First-principles data

According to r²SCAN+D3(BJ), Cs2GaH4F in P4/mmm has a mean electron mass of 0.48 m_e. According to PET-OMAD-S (machine-learned potential), Ta2MoAs6 in C222 (remark: doubtful: it relaxed to a cell whose proportions differ from the given one's by over 8%) has a volume of 16 Å³/atom.